Relaxed structures from a DFT study of C on Ga's site at the As core of the perfect 60° dislocation in GaAs (F-43m)

They can include metastable forms and reference structures, such as a clean host or a free molecule. Learned potentials proposed many of the starting structures, and made any amorphous part.

The defect in the dipole's cell (As288CGa287, charge -1), relaxed in r2SCAN:
576
Lattice="18.9511 -19.7375 -0.8986 22.6495 19.7375 0.508 0 0 16.0337" pbc="T T T"
As 24.817 -0.431 -0.227
As 16.006 -3.748 0.042
As 23.002 -3.708 0.009
Ga 18.271 -2.877 -0.031
Ga 25.314 -2.871 0.01
Ga 23.176 -6.171 0.139
As 20.645 -16.854 0.205
Ga 23.02 -16.021 0.205
As 23.186 -13.556 0.234
As 25.604 -10.276 0.231
Ga 20.923 -9.449 0.22
As 20.865 -6.988 0.161
As 27.956 -6.922 0.206
Ga 16.248 -6.185 0.207
As 30.342 -3.438 0.181
Ga 16.121 -16.031 0.264
As 16.274 -13.574 0.325
Ga 25.551 -12.765 0.256
Ga 18.576 -12.736 0.263
As 18.617 -10.28 0.265
Ga 27.952 -9.438 0.276
As 13.976 -7.004 0.342
Ga 30.302 -5.987 0.283
Ga 11.622 -2.998 0.316
Ga 14.047 -9.447 0.359
As 11.162 -0.629 0.401
As 11.783 -10.299 0.507
Ga 32.883 -2.741 0.499
Ga 9.472 -6.373 0.612
As 7.164 -7.05 0.718
As 9.476 -3.989 0.718
As 40.446 -0.429 0.656
As 33.525 -0.32 0.721
Ga 35.928 0.437 0.676
Ga 5.232 -2.849 0.84
As 36.468 2.864 0.831
Ga 1.212 0.448 1.039
Ga 32.131 3.96 1.006
Ga 34.442 7.03 0.956
As 5.728 -0.431 1.063
Ga 8.137 0.346 1.069
As 8.824 2.751 1.141
As 32.127 6.354 1.058
As 29.894 3.111 1.162
Ga 27.56 7.078 1.25
Ga 29.813 10.278 1.162
Ga 11.361 3.464 1.298
As 11.317 6.008 1.265
Ga 13.654 6.931 1.346
As 13.661 9.448 1.285
As 27.522 9.5 1.26
Ga 25.349 13.6 1.333
Ga 25.448 3.74 1.414
As 18.412 6.158 1.42
As 25.312 6.189 1.356
Ga 20.718 6.988 1.411
As 20.678 9.449 1.381
Ga 16.007 10.275 1.358
Ga 22.982 10.288 1.352
As 23.044 12.746 1.377
As 16.071 12.761 1.359
Ga 18.431 13.56 1.399
As 25.553 16.049 1.398
As 16.262 2.847 1.489
As 23.211 2.86 1.512
Ga 18.565 3.694 1.508
As 18.638 16.023 1.457
Ga 21.009 16.871 1.465
As 14.46 -0.521 1.586
Ga 16.689 0.407 1.694
Ga 23.617 0.418 1.738
As 21.358 -0.438 1.759
As 28.271 -0.357 1.778
As 19.469 -3.71 2.004
Ga 21.761 -2.882 1.974
Ga 30.281 0.883 2.034
As 26.596 -3.657 2.057
Ga 14.92 -2.915 2.074
Ga 28.95 -2.767 2.121
Ga 19.534 -16.019 2.219
Ga 22.036 -12.731 2.24
As 22.086 -10.265 2.227
Ga 24.42 -9.453 2.226
As 17.397 -7 2.217
As 24.382 -6.978 2.161
Ga 19.68 -6.162 2.151
Ga 26.713 -6.135 2.186
As 17.201 -16.875 2.255
As 19.706 -13.559 2.26
Ga 15.168 -12.71 2.334
As 29.12 -10.316 2.3
Ga 17.469 -9.449 2.268
As 31.481 -6.886 2.317
As 12.734 -3.837 2.333
As 15.178 -10.264 2.356
Ga 12.861 -6.248 2.394
Ga 10.634 -9.528 2.53
Ga 33.86 -6.119 2.459
As 34.031 -3.64 2.507
As 10.614 -7.127 2.583
Ga 36.466 -2.864 2.571
Ga 6.077 -6.204 2.748
As 36.994 -0.433 2.669
Ga 39.367 0.424 2.671
As 6.174 -3.772 2.842
Ga 8.471 -3.081 2.774
Ga 32.575 0.713 2.764
Ga 35.459 3.778 2.855
As 35.537 6.204 2.938
As 2.287 -0.41 3.038
As 33.168 3.076 2.977
As 9.054 -0.718 3.095
Ga 4.658 0.441 3.069
As 5.205 2.866 3.102
Ga 7.649 3.623 3.143
Ga 30.99 7.109 3.087
As 30.962 9.514 3.142
Ga 28.761 3.903 3.181
As 7.76 6.112 3.166
As 28.711 6.314 3.237
Ga 10.139 6.896 3.248
As 12.676 2.718 3.338
As 24.115 9.459 3.35
Ga 12.491 10.326 3.271
Ga 26.394 10.31 3.281
As 26.431 12.747 3.325
As 26.595 2.911 3.423
As 14.882 6.128 3.373
As 21.884 6.161 3.42
Ga 17.211 6.971 3.411
Ga 24.163 7.008 3.365
As 17.187 9.446 3.37
Ga 19.515 10.268 3.386
As 19.584 12.733 3.399
Ga 21.912 13.571 3.391
Ga 24.464 16.894 3.422
Ga 13.151 0.258 3.462
As 19.768 2.861 3.536
Ga 14.994 3.647 3.451
Ga 22.044 3.704 3.503
As 22.125 16.028 3.451
As 17.898 -0.439 3.738
Ga 20.159 0.415 3.725
Ga 27.043 0.492 3.733
As 24.814 -0.432 3.783
As 22.983 -3.707 4.013
Ga 18.316 -2.875 4.009
Ga 25.301 -2.873 4.015
Ga 23.168 -6.168 4.146
As 16.075 -3.745 4.103
As 20.647 -16.858 4.212
Ga 23.022 -16.027 4.212
As 23.188 -13.56 4.242
As 25.605 -10.28 4.24
Ga 20.916 -9.444 4.226
As 20.855 -6.983 4.165
As 27.957 -6.924 4.215
Ga 16.255 -6.184 4.229
As 30.343 -3.439 4.188
Ga 16.118 -16.02 4.269
As 16.266 -13.558 4.327
Ga 25.553 -12.77 4.267
Ga 18.572 -12.73 4.269
As 18.609 -10.272 4.269
Ga 27.953 -9.441 4.287
Ga 30.301 -5.987 4.292
Ga 14.056 -9.463 4.388
As 13.995 -7.035 4.392
Ga 11.645 -3.009 4.415
As 11.139 -0.64 4.399
As 11.781 -10.294 4.509
Ga 32.883 -2.74 4.507
Ga 9.472 -6.38 4.613
As 7.162 -7.053 4.725
As 9.482 -3.998 4.723
As 40.447 -0.432 4.665
As 33.526 -0.319 4.729
Ga 35.929 0.439 4.682
As 36.468 2.866 4.838
Ga 5.175 -2.852 4.874
Ga 32.132 3.959 5.014
Ga 34.438 7.035 4.962
As 5.715 -0.44 5.077
Ga 8.129 0.339 5.078
Ga 1.212 0.443 5.052
As 32.126 6.352 5.067
As 8.821 2.743 5.15
As 29.895 3.109 5.169
Ga 29.81 10.275 5.168
Ga 11.356 3.458 5.304
As 11.317 6.004 5.274
Ga 27.558 7.075 5.258
As 13.661 9.446 5.295
As 27.519 9.496 5.269
Ga 25.335 13.592 5.347
Ga 25.446 3.738 5.423
As 18.407 6.152 5.429
As 25.311 6.186 5.365
Ga 13.652 6.928 5.355
Ga 20.712 6.983 5.42
As 20.673 9.444 5.391
Ga 16.007 10.274 5.367
Ga 22.975 10.283 5.362
As 23.034 12.741 5.389
As 16.073 12.76 5.367
Ga 18.434 13.559 5.408
As 25.514 16.043 5.423
As 16.254 2.839 5.495
As 23.208 2.858 5.522
Ga 18.557 3.688 5.517
As 18.646 16.022 5.465
Ga 21.021 16.867 5.473
As 14.447 -0.539 5.578
Ga 16.675 0.396 5.695
Ga 23.614 0.417 5.748
As 21.354 -0.44 5.768
As 28.272 -0.358 5.785
As 19.48 -3.711 6.047
Ga 21.768 -2.882 5.999
Ga 30.282 0.881 6.039
As 26.596 -3.657 6.058
Ga 14.914 -2.924 6.103
Ga 28.95 -2.768 6.126
Ga 19.533 -16.018 6.223
Ga 22.034 -12.73 6.243
As 22.085 -10.265 6.23
Ga 24.418 -9.452 6.231
As 17.402 -7.001 6.237
As 24.381 -6.977 6.164
Ga 19.684 -6.164 6.166
Ga 26.712 -6.135 6.192
As 17.2 -16.875 6.256
As 19.704 -13.559 6.263
As 29.121 -10.327 6.31
Ga 17.47 -9.449 6.283
As 31.481 -6.89 6.325
Ga 15.169 -12.713 6.351
As 15.181 -10.27 6.385
Ga 12.858 -6.244 6.423
Ga 10.634 -9.534 6.535
Ga 33.859 -6.122 6.467
As 12.726 -3.83 6.456
As 34.032 -3.642 6.514
As 10.614 -7.134 6.588
Ga 36.466 -2.865 6.576
As 36.993 -0.434 6.676
Ga 39.364 0.424 6.676
Ga 6.075 -6.208 6.753
Ga 8.467 -3.098 6.759
Ga 32.575 0.713 6.772
As 6.168 -3.777 6.851
Ga 35.459 3.776 6.862
As 35.537 6.203 6.942
As 33.168 3.076 6.986
As 9.056 -0.738 7.099
As 2.288 -0.412 7.054
Ga 4.662 0.435 7.086
As 5.201 2.861 7.114
Ga 30.991 7.107 7.096
As 30.962 9.51 7.148
Ga 7.645 3.607 7.154
Ga 28.763 3.902 7.189
As 7.76 6.1 7.178
As 28.712 6.312 7.245
As 12.669 2.706 7.347
Ga 10.14 6.88 7.263
Ga 12.489 10.319 7.281
Ga 26.392 10.306 7.289
As 26.428 12.743 7.334
As 26.597 2.911 7.431
As 14.878 6.119 7.383
As 21.879 6.156 7.429
Ga 17.205 6.965 7.42
Ga 24.159 7.004 7.374
As 17.183 9.441 7.379
As 24.112 9.455 7.359
Ga 19.512 10.264 7.396
As 19.581 12.729 7.41
Ga 21.909 13.568 7.405
Ga 13.146 0.247 7.451
As 19.759 2.853 7.546
Ga 14.987 3.637 7.459
Ga 22.036 3.699 7.513
As 22.121 16.026 7.472
Ga 24.458 16.893 7.454
As 17.883 -0.446 7.746
Ga 20.15 0.407 7.735
Ga 27.046 0.492 7.74
As 24.818 -0.433 7.79
As 23.006 -3.709 8.022
Ga 18.285 -2.88 8.041
Ga 25.317 -2.872 8.023
As 20.643 -16.854 8.219
Ga 23.017 -16.02 8.218
As 23.184 -13.555 8.247
As 25.603 -10.277 8.245
Ga 20.923 -9.449 8.233
As 20.866 -6.989 8.173
As 27.956 -6.923 8.221
Ga 16.254 -6.182 8.246
Ga 23.176 -6.171 8.154
As 16.024 -3.746 8.16
As 30.343 -3.439 8.195
Ga 16.121 -16.031 8.275
As 16.273 -13.575 8.333
Ga 25.549 -12.766 8.27
Ga 18.576 -12.737 8.276
As 18.617 -10.28 8.276
Ga 27.952 -9.44 8.291
Ga 30.301 -5.987 8.299
Ga 14.05 -9.453 8.412
As 13.986 -7.015 8.428
As 11.132 -0.617 8.414
As 11.784 -10.305 8.512
Ga 11.605 -2.99 8.52
Ga 32.883 -2.741 8.513
Ga 9.473 -6.394 8.615
As 7.162 -7.059 8.73
As 9.457 -4.011 8.722
As 40.441 -0.43 8.673
As 33.525 -0.32 8.737
Ga 35.928 0.438 8.69
As 36.467 2.865 8.845
Ga 5.213 -2.859 8.903
Ga 32.132 3.958 9.023
Ga 34.442 7.025 8.968
As 5.729 -0.445 9.096
Ga 8.16 0.293 9.104
Ga 1.206 0.448 9.06
As 32.127 6.352 9.076
As 8.811 2.714 9.167
As 29.894 3.11 9.179
Ga 29.811 10.27 9.174
Ga 11.336 3.406 9.323
As 11.314 5.971 9.288
Ga 27.559 7.074 9.265
As 13.658 9.433 9.304
As 27.52 9.495 9.277
Ga 25.448 3.739 9.43
As 18.4 6.142 9.437
As 25.311 6.186 9.373
Ga 13.644 6.91 9.366
Ga 20.708 6.977 9.43
As 20.671 9.44 9.4
Ga 16.001 10.266 9.376
Ga 22.976 10.281 9.373
As 23.037 12.74 9.4
As 16.069 12.754 9.376
Ga 18.428 13.556 9.417
Ga 25.341 13.592 9.358
As 25.54 16.042 9.444
As 16.239 2.818 9.506
As 23.211 2.858 9.529
Ga 18.546 3.677 9.528
As 18.637 16.02 9.475
Ga 21.008 16.869 9.483
As 14.417 -0.544 9.603
Ga 16.662 0.375 9.708
As 21.36 -0.442 9.772
As 28.272 -0.358 9.794
Ga 23.618 0.418 9.753
As 19.512 -3.718 10.038
Ga 21.791 -2.881 9.998
Ga 30.281 0.882 10.05
As 26.6 -3.656 10.07
Ga 28.953 -2.767 10.135
Ga 19.532 -16.018 10.233
As 22.088 -10.266 10.24
Ga 24.421 -9.453 10.239
As 17.416 -7.014 10.238
As 24.385 -6.977 10.174
Ga 19.696 -6.171 10.173
Ga 26.715 -6.135 10.2
Ga 14.843 -2.911 10.18
As 17.2 -16.876 10.268
As 19.705 -13.559 10.273
Ga 22.035 -12.731 10.253
As 29.119 -10.323 10.315
Ga 17.48 -9.461 10.288
As 31.479 -6.89 10.332
Ga 15.176 -12.735 10.352
As 15.196 -10.297 10.38
Ga 10.637 -9.57 10.539
Ga 12.838 -6.261 10.475
Ga 33.858 -6.122 10.475
As 34.029 -3.642 10.523
As 10.615 -7.174 10.58
Ga 36.462 -2.865 10.586
As 12.588 -3.824 10.656
As 36.991 -0.433 10.685
Ga 39.362 0.424 10.687
Ga 6.085 -6.215 10.761
Ga 8.511 -3.119 10.782
Ga 32.575 0.711 10.781
As 6.21 -3.789 10.891
Ga 35.459 3.774 10.871
As 33.168 3.074 10.994
As 35.537 6.2 10.953
As 9.14 -0.795 11.144
As 2.283 -0.408 11.059
Ga 4.655 0.447 11.085
As 5.197 2.871 11.119
Ga 30.988 7.103 11.106
Ga 7.641 3.621 11.156
Ga 28.761 3.902 11.198
As 7.756 6.109 11.18
As 30.96 9.507 11.157
As 28.71 6.312 11.254
Ga 10.137 6.886 11.259
Ga 12.489 10.32 11.286
Ga 26.399 10.308 11.299
As 26.437 12.745 11.346
As 12.612 2.592 11.386
As 26.596 2.911 11.439
As 14.857 6.073 11.39
As 21.884 6.159 11.437
Ga 17.189 6.941 11.428
Ga 24.163 7.008 11.382
As 17.175 9.424 11.387
As 24.118 9.458 11.368
Ga 19.505 10.255 11.404
As 19.577 12.723 11.418
Ga 21.905 13.567 11.412
Ga 13.138 0.119 11.548
Ga 14.95 3.571 11.476
Ga 22.044 3.703 11.518
As 22.114 16.026 11.476
Ga 24.449 16.896 11.454
As 19.768 2.857 11.551
As 17.9 -0.445 11.75
Ga 20.163 0.412 11.737
Ga 27.045 0.493 11.749
As 24.817 -0.432 11.798
As 23.005 -3.708 12.034
Ga 18.343 -2.874 12.019
Ga 25.317 -2.871 12.034
As 16.107 -3.761 12.109
As 20.643 -16.853 12.229
Ga 23.017 -16.019 12.228
Ga 20.925 -9.451 12.244
As 20.87 -6.991 12.185
As 27.956 -6.923 12.23
Ga 16.27 -6.204 12.244
Ga 23.179 -6.17 12.164
As 30.343 -3.439 12.205
Ga 16.121 -16.031 12.287
As 16.273 -13.575 12.346
As 23.185 -13.555 12.258
Ga 25.55 -12.765 12.279
Ga 18.576 -12.738 12.287
As 18.62 -10.282 12.288
As 25.604 -10.277 12.254
Ga 27.952 -9.439 12.299
Ga 30.301 -5.987 12.307
Ga 14.069 -9.511 12.404
As 14.021 -7.089 12.406
C 11.606 -3.198 12.391
As 11.784 -10.308 12.528
Ga 32.882 -2.741 12.523
As 11.246 -1.179 12.46
Ga 9.555 -6.389 12.618
As 7.215 -7.001 12.738
As 9.741 -3.965 12.673
As 40.442 -0.429 12.682
As 33.525 -0.321 12.746
Ga 35.927 0.438 12.7
Ga 5.193 -2.841 12.894
As 36.467 2.865 12.856
Ga 32.131 3.955 13.031
Ga 34.44 7.022 12.981
As 5.744 -0.424 13.08
Ga 8.171 0.328 13.084
Ga 1.206 0.449 13.069
As 32.126 6.348 13.084
As 8.81 2.743 13.165
As 29.894 3.108 13.187
Ga 29.843 10.31 13.185
Ga 11.341 3.453 13.333
As 11.312 5.997 13.289
Ga 27.571 7.094 13.275
As 13.659 9.438 13.309
As 27.545 9.521 13.285
Ga 25.453 3.748 13.439
As 18.407 6.151 13.445
As 25.322 6.199 13.381
Ga 13.65 6.917 13.369
Ga 20.714 6.984 13.436
As 20.675 9.445 13.407
Ga 16.003 10.268 13.381
Ga 22.978 10.286 13.379
As 23.039 12.744 13.406
As 16.069 12.756 13.383
Ga 18.429 13.557 13.424
Ga 25.342 13.598 13.364
As 25.529 16.051 13.442
As 16.259 2.834 13.515
As 23.215 2.865 13.537
Ga 18.562 3.69 13.531
As 18.637 16.021 13.482
Ga 21.008 16.87 13.491
As 14.474 -0.512 13.627
Ga 16.71 0.402 13.717
As 21.361 -0.437 13.781
As 28.271 -0.359 13.803
Ga 23.62 0.422 13.762
As 19.504 -3.714 14.049
Ga 14.87 -2.908 14.022
Ga 21.786 -2.878 14.012
As 12.605 -3.781 14.116
As 26.6 -3.657 14.081
Ga 28.952 -2.768 14.146
Ga 30.281 0.88 14.057
Ga 19.533 -16.018 14.243
Ga 24.421 -9.452 14.25
As 24.385 -6.977 14.185
Ga 19.696 -6.169 14.18
Ga 26.715 -6.135 14.21
As 17.2 -16.876 14.279
As 19.706 -13.559 14.284
Ga 22.036 -12.731 14.264
As 22.088 -10.266 14.252
As 29.119 -10.319 14.323
Ga 17.48 -9.46 14.298
As 17.416 -7.012 14.251
As 31.48 -6.889 14.341
Ga 15.176 -12.734 14.369
As 15.196 -10.296 14.399
Ga 12.829 -6.243 14.357
Ga 33.858 -6.121 14.483
As 34.028 -3.641 14.531
Ga 10.638 -9.553 14.558
As 10.612 -7.153 14.622
Ga 36.462 -2.864 14.594
As 36.991 -0.433 14.694
Ga 39.362 0.424 14.696
Ga 6.101 -6.191 14.767
As 6.259 -3.76 14.828
Ga 8.58 -3.062 14.752
Ga 32.574 0.711 14.79
Ga 35.459 3.774 14.882
As 33.167 3.074 15.004
As 35.538 6.2 14.964
As 9.093 -0.692 15.119
As 2.293 -0.407 15.061
Ga 4.67 0.447 15.088
As 5.201 2.873 15.128
Ga 30.99 7.107 15.111
Ga 7.643 3.622 15.17
Ga 28.763 3.903 15.206
As 7.757 6.111 15.19
As 30.963 9.512 15.168
As 28.712 6.314 15.262
Ga 10.137 6.892 15.273
Ga 12.49 10.322 15.293
Ga 26.405 10.318 15.303
As 26.451 12.758 15.346
As 12.681 2.722 15.368
As 26.597 2.913 15.448
As 14.884 6.127 15.398
As 21.887 6.163 15.444
Ga 17.211 6.971 15.437
Ga 24.166 7.013 15.389
As 17.186 9.446 15.395
As 24.124 9.465 15.373
Ga 19.514 10.267 15.412
As 19.582 12.732 15.425
Ga 21.909 13.572 15.42
Ga 13.183 0.27 15.52
Ga 15.001 3.648 15.478
Ga 22.045 3.705 15.527
As 22.116 16.03 15.483
Ga 24.45 16.899 15.46
As 19.769 2.859 15.559
As 17.9 -0.436 15.765
Ga 20.165 0.413 15.75
Ga 27.045 0.493 15.758
